Computed values

compound  symmetry  method  result
HgCd3S2Te2  P3m1  Stillinger-Weber (force field)  C44 22.30 GPa
MnPtPd2Ni4  P4mm  PET-OMat-S (machine-learned potential)  C44 100.7 GPa; ν (Hill average) 0.304; polycrystalline P-wave velocity 4.859 km s⁻¹; aggregate shear-wave velocity V_S 2.579 km s⁻¹; Θ_D (elastic) 365.5 K